Calculated properties

a C vacancy near the interface of SiO2 on 4H-SiC(11-20), 3.8 Å into the 4H-SiC from interface 1, at a site bonded to 4 Si by HISS (remark: one site in one model; the same calculation in HSE06 missed its lab check) -> +2/+1 CTL referenced to the 4H-SiC VBM 1.82 eV, +1/0 CTL referenced to the 4H-SiC VBM 2.00 eV, 0/-2 CTL referenced to the 4H-SiC VBM 3.25 eV